RPBE run on a single Sb adatom at an A step (with a square microfacet) of Pt(111) finished: adsorption energy difference between the foot of the step and the terrace (step minus terrace, negative if the step is favored) = -0.615 eV
DD-RSH-CAM run on Al7BN8 in Cm, Re-for-Al substitution, ordered compound, not a random alloy, Wyckoff site 4b, 4 × N at d_avg = 1.90 Å finished: nearest-neighbour Re–N distance, charge state +1 = 1.94 Å, off-center displacement of Re (charge state +1) = 0.20 Å, nearest-neighbour Re–N distance, charge state 0 = 1.94 Å, off-center displacement of Re (charge state 0) = 0.31 Å, nearest-neighbour Re–N distance, charge state -1 = 2.06 Å, off-center displacement of Re (charge state -1) = 0.31 Å